DFT results

| crystal | symmetry | system | functional | remark | result |
|---|---|---|---|---|---|
| cubic HfC (hafnium carbide) | Fm-3m, no. 225 | silicon diffusion via vacancies, on Hf's site, paired with a vacancy of Hf | r²SCAN | - | Bader atomic charge of silicon in the transition-state configuration 2.80 e; Si magnetic moment at the saddle point 0 μB; relaxation volume ΔV_rel at the transition state -0.4 Å³; shortest Si–C separation in the transition-state geometry 1.85 angstrom |
| the gas-phase insertion MoCl4 + SiHCl → Mo(SiHCl2)Cl3 | - | - | ωB97X-D3(BJ) | - | distance in the product between the formerly bonded Mo and Cl atoms 3.65 angstrom; product Mayer bond order for the broken molybdenum–chlorine bond 0.05; length of the newly formed Mo–Si bond in the product 2.44 angstrom; MBO of the newly formed Mo–Si bond in the product 1.02; length of the newly formed Si–Cl bond in the product 2.05 angstrom; MBO of the newly formed Si–Cl bond in the product 1.16 |
| bare Ir(111) | - | C atom (bonded to 2 H and 2 C; one of 2 alike) of intact adsorbed (1,3-cyclohexadiene)(methylcyclopentadienyl)iridium, coverage 0.98 per nm² | r2SCAN ΔSCF on r2SCAN+rVV10 geometries | not checked against measurements; partly dissociated, with a bond stretched by over 18%; the hole is probably overscreened in this small cell; a charge-transfer final state, so the main line may lie higher | core-level C 1s binding-energy shift (relative to C bonded to 2 H and 2 C in gaseous Ir(MeCp)(chd), after adding the adsorbate-free surface's work function) 0.57 eV |
| Al(C2H5)(CH3O)* → Al(CH3O)* + C2H5* step on Al-terminated D0₂₃ ZrAl3(110) | - | - | rev-vdW-DF2 | this method puts whole depositions too far uphill | reaction energy with each species adsorbed separately 0.72 eV |
| H_i near the Al2O3/InAs(001) interface with In termination | - | 1.0 Å into the InAs from interface 2, the lower cation-terminated (001) face of InAs against Al2O3, bonded to 1 O at charge +1, bonded to 1 In at charge -1 | HISS | one site in one model; one charge is only metastable; not converged with the cell's size; its depth differs with its charge; the same calculation in HSE06 missed its lab check | (+1/-1) charge transition level above the VBM of InAs 1.60 eV |
| in-plane S diffusion along the coincidence interface between Cu(111) and Si-terminated 3C-SiC(111) | - | matched at 13:9 surface cells, rotated by 13.9°, SiC strained by -1.4% and -1.4% | r²SCAN | this method missed its lab check; an idealized interface | Q ∥ [-101] (incl. any defect formation) 2.14 eV; Q ∥ [1-21] (incl. any defect formation) 2.14 eV |
| reaction Co(CO)3(NO)(g) + 3/2 O2(g) → Co(s) + 3 CO2(g) + NO(g) | - | - | ωB97M-V with measured sublimation enthalpies | this method missed its lab check | Δ_rH(298 K) -8.17 eV |
| rutile SnO2 | P42/mnm, no. 136 | vacancy on the oxygen sublattice (V_O), net spin 1 μB at charge +1 and 0 μB at charge 0 | r²SCAN | - | configuration coordinate displacement ΔQ for the +1/0 transition 3.46 amu^½ Å; largest atomic displacement between the +1 and 0 charge states 0.17 angstrom |
| Si(100)-(2×1):F with one F on each dimer atom | - | etch step (*Si)2(*SiF)SiF + HF(g) → (*Si)2SiF2 + *SiHF (HF breaking the Si-Si dimer bond), 1.18 nm² cell | transition-state theory on HSE06-D3(BJ)//r2SCAN+rVV10 | r2SCAN+rVV10 missed its lab check on barriers | lg(k/s⁻¹) at 25 °C, reactant already adsorbed -13.2; lg(k/s⁻¹) at 250 °C, reactant already adsorbed -2.2; lg(k/s⁻¹) at 600 °C, reactant already adsorbed 3.7 |
| (101) surface of α-cristobalite SiO2 with 4.9 Q³ silanols per nm² | - | reaction O-AlMe(OiPr)* + H2O2 → O-Al(OMe)(OiPr)* + H2O (oxidant's insertion; following O-H* + AlMe2(OiPr) → O-AlMe(OiPr)* + CH4; the grafted Al is bonded to one O and one OH of the surface), 1.63 nm² cell | transition-state theory on RPBE//r2SCAN+rVV10 | not checked against measurements | lg(k/s⁻¹) for passage over the barrier from the adsorbed state at 300 °C 4.2; lg(k/s⁻¹) for passage over the barrier from the adsorbed state at 400 °C 5.8 |
| diamond-cubic Ge | - | substitutional bismuth atom paired with a substitutional arsenic atom (Bi_Ge–As_Ge), in its lowest form at each charge | DD-r2SCAN | the pair may not be bound | algebraically smallest eigenvalue of P_ij, the elastic dipole tensor, in the +2 charge state with E_F at the valence-band edge (positive if the crystal expands) 9.5 eV; intermediate principal double-force moment of the defect (elastic dipole, positive = expansive), charge +2, Fermi level at the top of the valence band 10.1 eV; highest elastic dipole principal value for the defect with charge +2, Fermi level at the top of the valence band (expansion positive) 10.1 eV |
| Pt(001) top electrode / P4mm BaTiO3(001) / SrO-terminated SrRuO3(001) bottom electrode stack under short-circuit conditions | - | 17 cation planes thick, ending in TiO2, cubic perovskite SrRuO3 and fcc Pt strained to fit the film, abrupt single-domain model, polarized away from the top interface | spin-polarized r2SCAN+rVV10 on geometries relaxed without spin | the same calculation in HSE06 missed its lab check; sensitive to spin; a band edge is near the Fermi level in r2SCAN+rVV10, so carriers may spill into the film | electron barrier height for polarization directed away from the interface 0.38 eV; Schottky barrier for electrons Φ_Bn (P toward the contact) 0.12 eV; p-type SBH (polarization away from the interface) 1.84 eV; depth of the valence-band maximum below the electrode Fermi level (P toward the interface) 2.10 eV |